Simulation summary

When a thin (100)-oriented layer of BaTiNiAs₂ (thickness: approx. 12 Å) is calculated with HSE06, the calculated bandgap is 0.56 eV.

We ran HSE06 on the (11-20) surface of Co5Cu (P-6m2) (7.4 Å film) and found that its calculated bandgap is 0.00 eV.

We ran HSE06 on Ti₃RhCo₄Ir₄ (P2/m) (remark: doubtful: the cell isn't fully relaxed) and found that its calculated bandgap is 0.00 eV.

We ran LDA on the (010) surface of LiC2HO2 (P-1) (9.4 Å film) (remark: doubtful: the result may owe much to the strain of another method's geometry) and found that its calculated bandgap is 3.08 eV.

We ran GGA-PBEsol on Ba₂Pd₆GaAs (R-3m) and found that its calculated bandgap is 0.00 eV.

We ran vdW-DF on a sheet of Ta2NbMo2S10 (Cm) (1 layer) and found that its calculated bandgap is 0.00 eV.

We ran HSE06 on AgMnZrS₄ (Imma) (remark: not the ground state) and found that its calculated bandgap is 0.00 eV.

We ran HSE06 on the CsYbI₃(001) surface (Pnma) (d_slab = 4.2 Å) (remark: 4f levels left out) and found that its calculated bandgap is 4.06 eV.

We ran r²SCAN on the YCuP(11-20) surface (P-6m2) (d_slab = 7.8 Å) and found that its calculated bandgap is 0.00 eV.

When Ag₃CuIn (Pnma) is calculated with GGA-PBEsol, the calculated bandgap is 0.00 eV.

We ran HSE06 on the Mg₄In₃(0001) surface (P6₃/m) (d_slab = 13.2 Å) and found that its calculated bandgap is 0.00 eV.

When the HfMoO₄(100) surface (Cmmm) (d_slab = 13.4 Å) is calculated with HSE06 (remark: doubtful), the calculated bandgap is 0.49 eV.

When HfZr₂SnO₈ (P-42m) is calculated with GW (G0W0 from r²SCAN), the calculated bandgap is 5.63 eV.

When HfTiNb₂Ge₂ (I4mm) is calculated with GGA-PBEsol, the calculated bandgap is 0.00 eV.

We ran HSE06 on the (010) surface of La3Ni2Si3 (Cmcm) (10.9 Å film) and found that its calculated bandgap is 0.00 eV.

We ran HISS+SOC on the K₆O₂Se(11-20) surface (P-31m) (d_slab = 10.3 Å) and found that its calculated bandgap is 2.08 eV.

We ran r²SCAN+D3(BJ)-ATM+SOC on PdAuAl₄ (P4/mmm) and found that its calculated bandgap is 0.00 eV.

When the Mg₂La₃In(110) surface (P4/mmm) (d_slab = 8.3 Å) is calculated with r²SCAN+rVV10, the calculated bandgap is 0.00 eV.

When Ba₄As₂S (Fd-3m) is calculated with HSE06, the calculated bandgap is 1.53 eV.

When the KGdPdO₃(100) surface (C2/m) (d_slab = 6.3 Å) is calculated with HSE06, the calculated bandgap is 2.33 eV.

We ran r²SCAN+D3(BJ)+SOC on MgI₂ (P3m1) and found that its calculated bandgap is 3.72 eV.

When BaMgAgGe₂ (I-4m2) is calculated with HSE06, the calculated bandgap is 0.00 eV.

We ran HISS on the (001) surface of Pd2Ni (Immm) (12.2 Å film) and found that its calculated bandgap is 0.00 eV.

We ran GGA-PBEsol on the Fe₄Al₃Si(110) surface (P4/mmm) (d_slab = 9.9 Å) and found that its calculated bandgap is 0.00 eV.